DFT results

compound & space group & functional & result \\
\hline
InScNAs & P3m1 & PET-OMat-S (machine-learned potential) & lowest zone-center optical phonon frequency (negative if imaginary) 76.49 cm⁻¹ \\
Cd4Mg2S3Se3 & P-3m1 & MACE-MPA-0 (machine-learned potential) & single-crystal elastic constant C44 25.96 GPa; polycrystalline Poisson's ratio ν (Hill average) 0.308; longitudinal wave velocity of the polycrystalline aggregate 4.309 km s⁻¹; speed of sound (shear waves, polycrystal) 2.271 km s⁻¹; elastic-constant Debye temperature TD 272.9 K \\